sX-LDA gives ZrSi₂C₃ [Imm2, no. 44] (+3% uniaxial strain along [010]) a theoretical band-gap energy of 0.65 eV.
DFT (r2SCAN) predicts that Rb2PtSe2 [Immm] (on the lattice of Rb2PtS2) has a static relative permittivity of 7.6.
DFT (r2SCAN) predicts that V₅Nb [C2/m, no. 12] has a mean atomic volume of 14.1 Å³/atom.
r2SCAN+D3(BJ) predicts that Sn₂HfGeO₈ [Cmm2, no. 35] (remark: without LO-TO splitting) has a highest-frequency Γ mode without LO–TO splitting of 804 cm⁻¹.
r2SCAN+D3(BJ)-ATM gives Fr3AtI2Br3Cl3 [Cm] an effective mass of electrons of 0.86 m₀.
DFT (PBEsol) predicts that SnCaTe₂ [P4/mmm, no. 123] has a VRH shear modulus G of 24.04 GPa, a Hill Young's modulus EH of 60.97 GPa, a highest phonon frequency at q = 0 for the cell used in the calculation of 172.2 cm⁻¹, a ν_VRH of 0.268, an aggregate compressional wave velocity VP of 3.720 km s⁻¹ and an aggregate shear-wave velocity VS of 2.093 km s⁻¹.
BEEF-vdW predicts that KB₃S₅ [P1, no. 1] (+2.4% uniaxial strain along [010]) has a mean atomic volume of 21.8 Å³/atom.
DFT (r2SCAN) gives SrBa₂Cl₆ [P-62m, no. 189] (+3% shear strain between [1-100] and [0001]) a nearest-neighbor distance averaged over all atoms of 3.098 Å, a shortest Sr nearest-neighbour distance of 2.973 Å and a maximum first-shell bond length around strontium of 3.270 Å.